Within r²SCAN, tetragonal Pd$_9$AuSb$_2$ (space group P4/mmm) is found to have a reflectance at 450 nm of 61 %, a reflectance at 550 nm of 65 %, a reflectance at 633 nm of 65 % and a reflectance at 650 nm of 65 %.

Within r²SCAN+rVV10 shifted to the HSE06 gap, orthorhombic Rb$_4$At$_3$Br (space group Cmmm) is found to have a long-wavelength index of refraction of 1.75, an ε$_∞$ of 3.05, a refractive index at a wavelength of 589 nm of 1.79, a long-wavelength Δn of 0.002, a birefringence at 589 nm of 0.002 and an Abbe coefficient of 22.

tetragonal EuPdSi$_3$ (space group I4mm) was studied in r²SCAN, where its avg. Bader charge (Eu) equals 1.37 e, its avg. Bader charge (Pd) equals -1.20 e and its avg. Bader charge (Si) equals -0.06 e.

tetragonal HgBeS$_2$ (space group P-4m2) was studied in r²SCAN, where its incompressibility equals 75 GPa.

monoclinic Ba$_3$Th$_2$UN$_6$ (space group C2/m) was studied in r²SCAN, where its Fermi-level DOS including spin-orbit effects equals 0.22 per eV per atom.

Within r²SCAN, tetragonal Zr$_4$VGa$_3$ (space group I4/mcm) is found to have a magnetic moment at the Zr site of 0.30 Bohr magnetons.

Mg3IrPd2Ga3 (space group P-62m) was studied in r²SCAN, where its width of the energy range where the principal components of Re ε differ in sign equals 0.00 eV and its avg. Im ε$_{inter}$ for λ from 800 to 2500 nm equals 37.

tetragonal NpCoBeP$_2$ (space group I-4m2) was studied in r²SCAN, where its mean energy of the filled phosphorus 3p states measured from the Fermi level equals -4.53 eV.

Within r²SCAN, hexagonal Y$_3$NiSn$_3$Ge$_2$ (space group P-62m) is found to have a Fermi-level DOS including spin-orbit effects of 0.56 per eV per atom.

tetragonal Ca$_2$PdPt$_4$Sb$_3$ (space group P-4m2) was studied in r²SCAN, where its volume-normalized absorption cross section of a small nanosphere in water (400–700 nm) equals 23 μm²/μm³ and its volume-normalized absorption cross section of a small nanosphere in water (700–1350 nm) equals 8.2 μm²/μm³.

Within r²SCAN, triclinic CdGa$_2$SeS$_3$ (space group P1) is found to have an electron DOS mass m$_{de}$ of 0.22 mₑ, an effective density of states in the conduction band at 300 K of 2.7e+18 cm^-3, an energy distance from the lowest conduction band to the next of 1.23 eV, a hole effective mass m$_p$* of 1.1 mₑ, a valence band DOS mass of 2.8 mₑ and an effective density of states for holes at T = 300 K of 1.2e+20 cm^-3.

Within r²SCAN, Y4Rh3Si (space group Pmm2) is found to have an Y-4d N(E$_F$) per eV per Y atom of 0.47, a Rh-4d N(E$_F$) per eV per Rh atom of 0.30 and a Si-3p N(E$_F$) per eV per Si atom of 0.75.

Within r²SCAN, monoclinic Sc$_2$NiGe$_2$ (space group C2/m) is found to have a Sc 3d electron count per atom (filled states) of 1.9, a mean energy of the filled scandium 3d states measured from the Fermi level of -1.99 eV, a Ni 3d electron count per atom (filled states) of 8.9, a mean energy of the filled nickel 3d states measured from the Fermi level of -2.18 eV, a Ge 4s electron count per atom (filled states) of 1.4 and a mean energy of the filled germanium 4s states measured from the Fermi level of -9.17 eV.

Within r²SCAN+U+rVV10, KAgCrBr6 (space group P312) is found to have a K 3p electron count per atom (filled states) of 6.0, a mean energy of the filled potassium 3p states measured from the Fermi level of -12.64 eV, an Ag 4d electron count per atom (filled states) of 9.7, a mean energy of the filled silver 4d states measured from the Fermi level of -3.26 eV, a Cr 3d electron count per atom (filled states) of 4.5 and a mean energy of the filled chromium 3d states measured from the Fermi level of -2.75 eV.

Within r²SCAN, Sr2Au3Sn4Ge (space group P-4m2) is found to have an avg. Bader charge (Sr) of 1.46 e, an avg. Bader charge (Au) of -1.12 e, an avg. Bader charge (Sn) of 0.21 e and an avg. Bader charge (Ge) of -0.41 e.

Sb3AsS6 (space group Cmc21) was studied in r²SCAN+rVV10, where its m$_e$* equals 0.95 mₑ.

The 119Sn Mössbauer spectrum of Ca5Sn2As6 (space group Pbam) was studied in r²SCAN+rVV10, where its δ$_{IS}$ (Sn, rel. to CaSnO$_3$ or SnO$_2$) equals 1.65 mm/s, its QS(Sn) equals 0.23 mm/s, its electric field gradient V$_{zz}$ at Sn equals -2.55 ×10²¹ V/m² and its η of the EFG at Sn equals 0.74.

orthorhombic C$_5$H$_6$OS$_2$ (space group Pna2$_1$) was studied in r²SCAN with spin–orbit coupling, where its r2SCAN gap with SOC equals 3.22 eV.

Within r²SCAN, monoclinic Sr$_2$AgSi$_2$ (space group C2/m) is found to have an absorptive part of the interband relative permittivity at 3 eV of 12 and an absorptive part of the interband relative permittivity at 5 eV of 6.1.

monoclinic CaY$_2$Ni$_4$In$_2$ (space group C2/m) was studied in r²SCAN, where its electronic DOS at the Fermi energy equals 0.61 per eV per atom.

Within r²SCAN, ye'elimite (Ca4Al6O12(SO4)) (space group I-43m) is found to have an electron DOS mass m$_{de}$ of 0.48 mₑ, an effective density of states in the conduction band at 300 K of 8.4e+18 cm^-3, an energy distance from the lowest conduction band to the next of 2.03 eV, a hole effective mass m$_p$* of 12 mₑ, a valence band DOS mass of 19 mₑ and an effective density of states for holes at T = 300 K of 2.1e+21 cm^-3.

Within r²SCAN+rVV10 shifted to the HSE06 gap, trigonal CaAt$_2$ (space group P-3m1) is found to have a direct absorption edge (α = 1 μm⁻¹) of 3.96 eV, a calculated absorption onset relative to the band gap of 0.14 eV, a direct absorption edge (α = 10 μm⁻¹) of 4.59 eV, a linear absorption coefficient (direct transitions, 589 nm) of 0.00 per μm and a photovoltaic efficiency limit of a 0.5 μm film from direct optical transitions of 0.1 %.

Within r²SCAN, tetragonal Ti$_5$FeRu$_4$ (space group P4/mmm) (remark: metallic, and in good metals electrons carry most of the heat) is found to have a Pugh ratio (K/G) of 1.91, a longitudinal sound velocity of 6.62 km/s, a transverse sound velocity of 3.68 km/s, an average sound velocity of 4.09 km/s, a Debye temp. of 504 K and a κ$_{min}$ of 1.3 W m⁻¹ K⁻¹.

Within r²SCAN, tetragonal LaYFe$_2$Si$_2$ (space group P4mm) is found to have an electronic DOS at the Fermi energy of 0.68 per eV per atom.